First-principles data

BaTlSn4 in P6/mmm by r²SCAN+rVV10, from the optical spectrum => plasma frequency ωp of the free electrons 5.70 eV
Cs2Zn10P3I13 in Cm, monoclinic, temperature: 300 by Boltzmann equation in PET-MAD, on a structure that the potential relaxed and DFT didn't => mean phonon thermal conductivity κph at 300 K from the Peierls-Boltzmann equation with a learned interatomic potential 0.29 W/(m K), κL along the highest-κL direction (BTE, MLIP, 300 K) 0.31 W/(m K), smallest principal value of the MLIP-based BTE lattice thermal conductivity tensor at 300 K 0.27 W/(m K), lattice thermal conductivity anisotropy ratio κ_max/κ_min at 300 K (BTE, machine-learned potential) 1.11, orientation-averaged phonon thermal conductivity at 300 K excluding phonon-isotope scattering (BTE with MLIP force constants) 0.30 W/(m K), mean ratio of phonon linewidth to phonon frequency at 300 K from the Boltzmann equation with MLIP force constants 4.9 %
BaHg in Pm-3m by phonons alone in r²SCAN, at 300 K => r2SCAN electron mean free path at 300 K 6.6 nm
KAuS in Cmcm, orthorhombic by HSE => calculated band gap 3.0 eV